First-principles data

compound, symmetry, case, method, remark, electron effective mass [m_0]
OSe₃Te, P1, -, "HSE06 with spin-orbit coupling where it matters, over all directions", -, 1.61
MgP₂, P4₁2₁2, -, "r2SCAN, without spin-orbit coupling", -, 0.99
Na4MoO4Te, P-42m, -, r2SCAN+rVV10, -, 0.45
MgGeTeO6, P-31c, -, r2SCAN+rVV10, -, 0.40
Be2GeSi7O18, P1, carriers: electrons, "HSE06 with spin-orbit coupling where it matters, over all directions", -, 0.62
B₃In₂O₉Tl, P-3c1, -, r2SCAN+rVV10, -, 0.52
IrNbO₃₂Sr₁₆Ti₆, P-1, -, r²SCAN, -, 1.21
boron nitride (BN), R3m, -, r²SCAN, -, 0.49
AlGaLiO₆Sb, Pna2₁, -, r2SCAN+rVV10, -, 0.36
AlGa₃O₁₆Sm₄Sr₄, P4mm, -, "r2SCAN, over all directions", -, 0.44
Cs2Ge2Se5, I-42m, -, "r2SCAN+rVV10, without spin-orbit coupling, over all directions", -, 0.92
ZnSO4, P212121, -, "HSE06 with spin-orbit coupling where it matters, over all directions", -, 0.49
rutile germanium(IV) oxide, -, -, r2SCAN+rVV10, -, 0.27
Ge7SiO16, Cmmm, -, r2SCAN+rVV10, -, 0.30
O₄SbSc, Pnc2, -, r2SCAN+rVV10, -, 0.54
As₆O₂₅Si₅, R-3, -, "r2SCAN+rVV10, without spin-orbit coupling, over all directions", -, 0.55
beryllium silicon nitride (BeSiN₂), Pmc2₁, -, "r2SCAN, without spin-orbit coupling, over all directions", -, 0.47
As₂S₉, C222₁, -, "r2SCAN+rVV10, without spin-orbit coupling, over all directions", -, 0.96
thortveitite-type indium digermanate, -, -, r2SCAN+rVV10, -, 0.27
Ca₄CdO₅, C2/m, -, "HSE06 with spin-orbit coupling where it matters, over all directions", -, 0.44
Ruddlesden-Popper distrontium titanate, I4/mmm, -, "HSE06 with spin-orbit coupling where it matters, over all directions", -, 0.63
BIT (Bi₄Ti₃O₁₂), Cc, -, "HSE06 with spin-orbit coupling where it matters, over all directions", -, 1.14
hexagonal delafossite copper scandium oxide, -, -, "r2SCAN, without spin-orbit coupling, over all directions", -, 1.16
O₄Tl₄Zr, P-1, -, "r2SCAN, without spin-orbit coupling, over all directions", -, 1.00
digallium trisulfide (Ga₂S₃), Cmc2₁, -, "r2SCAN+rVV10, without spin-orbit coupling, over all directions", -, 0.42
AuCs₄I₃, P4/mmm, -, r2SCAN+rVV10, -, 0.67
calcium metatantalate (CaTa₂O₆), Pnma, carriers: electrons, "HSE06 with spin-orbit coupling where it matters, over all directions", -, 1.58
CaNdAlO4, I4mm, -, "HSE06 with spin-orbit coupling where it matters, over all directions", without spin-orbit coupling, 0.56
RbKNa2Bi2Si2O7(CO3)2, P-1, -, r2SCAN+rVV10, -, 1.10
calcium monotelluride (CaTe), P6₃/mmc, -, r2SCAN+rVV10, -, 0.50
Mg₄O₅Zn, I4/mmm, -, "HSE06 with spin-orbit coupling where it matters, over all directions", -, 0.38
AsSe₂, C2, -, "r2SCAN, over all directions", -, 0.30